DFT results

1. hydrolysis of Si(OSiH3)2(NH2)-OSiH3 (a SiON cluster model) at the Si-O bond by liquid water, 3 additional explicit water molecules, pure water, associative pathway, not the lowest one found: r2SCAN-D4/SMD//B3LYP-D4 (remark: this method missed its lab check) ΔG‡(25 °C, largest rise from reactants or any earlier minimum) 67.6 kJ/mol
2. aqueous Si–O scission in a Si(OSiH3)2F-OSiH3 cluster used to model SiO2 (H2O as the attacking species, F⁻ as the assisting anion), 3 extra explicit H2O, [etchant] = 1 M, associative pathway: ωB97M-V/SMD//B3LYP-D4 (remark: this method missed its lab check) ΔG‡(25 °C, largest rise from reactants or any earlier minimum) 48.0 kJ/mol, lg(k/s⁻¹) per bond from Eyring theory at 25 °C and c(etchant) = 1 mol/L 4.4, base-10 logarithm of the second-order rate constant per bond in L/(mol·s) from the Eyring equation at 25 °C and infinite dilution 4.4
3. Zr–N bond-breaking step in wet etching of surface-oxidized zirconium nitride by aqueous H2O2 (ZrF3-NHZr(OH)3 cluster, no O–O scission), 3 additional explicit water molecules, 1 M etchant, pathway in which the metal first binds the incoming group: PBE0-D3(BJ)/SMD//B3LYP-D4 (remark: this method missed its lab check; the metal has fewer neighbors than in many solids, so may react far more easily than its film; the metal may hold too few waters; ωB97M-V's barriers on metals are below measured ones; forms with a further bridge, which can be much lower, were left out) ΔG‡(25 °C, largest rise from reactants or any earlier minimum) 45.6 kJ/mol, lg(k/s⁻¹) per bond from Eyring theory at 25 °C and c(etchant) = 1 mol/L 4.8
4. Si–O bond-breaking reaction of the OH⁻ anion with the zirconium silicate cluster Si(OH)3-OZr(OH)3 in water, 3 extra explicit H2O, [etchant] = 1 M, associative pathway: ωB97M-V/C-PCM//B3LYP-D4 (remark: this method missed its lab check; the metal has fewer neighbors than in many solids, so may react far more easily than its film; the metal may hold too few waters; forms with a further bridge, which can be much lower, were left out) ΔG‡(25 °C, largest rise from reactants or any earlier minimum) 83.1 kJ/mol, lg(k/s⁻¹) per bond from Eyring theory at 25 °C and c(etchant) = 1 mol/L -1.8
5. Si–Si bond rupture on H₂O attack in aqueous medium (silicon represented by the cluster Si(SiH3)(OH)2–SiH3), adduct-free direct route in pure H₂O, 3 explicit waters in addition to the reactants: PBE0-D3(BJ)/SMD//B3LYP-D4 (remark: this method missed its lab check) ΔG‡(25 °C, largest rise from reactants or any earlier minimum) 82.9 kJ/mol, base-10 logarithm of the per-bond Eyring rate (s⁻¹) in neat water at 25 °C -1.7
6. the aqueous cleavage of the Si-N bond of SiF2-NH in the ring SiF2NH(SiH2NH)2 (a cluster model of silicon nitride) by F⁻, 3 further explicit waters, etchant at 1 mol/L, an alternative to the lowest path found, associative path: ωB97M-V/SMD//B3LYP-D4 (remark: this method missed its lab check; ωB97M-V's Si-N barriers are far below those from measured etch rates) ΔG‡(25 °C, largest rise from reactants or any earlier minimum) 71.8 kJ/mol
7. rupture of the Si–N linkage of the SiF2-NH moiety in a ring-shaped silicon nitride model cluster, SiF2NH(SiH2NH)2, by the HF2⁻ ion in water, plus 3 explicit H2O, etchant conc. 1 M, proceeding associatively on a path other than the lowest found: PBE0-D3(BJ)/SMD//B3LYP-D4 (remark: this method missed its lab check; ωB97M-V's Si-N barriers are far below those from measured etch rates) ΔG‡(25 °C, largest rise from reactants or any earlier minimum) 71.5 kJ/mol
8. reaction in which Cl2 in water oxidizes the silicon–germanium bond of the SiGe model cluster Si(GeH3)(OH)2-GeH3, one-step oxidation pathway at c_etchant = 1 M, model with 3 additional explicit H₂O: ωB97M-V/SMD//B3LYP-D4 (remark: this method missed its lab check; ωB97M-V's barriers for Ge and SiGe are far above those from measured etch rates) ΔG‡(25 °C, largest rise from reactants or any earlier minimum) 78.0 kJ/mol, lg(k/s⁻¹) per bond from Eyring theory at 25 °C and c(etchant) = 1 mol/L -0.9, base-10 logarithm of the second-order rate constant per bond in L/(mol·s) from the Eyring equation at 25 °C and infinite dilution -0.9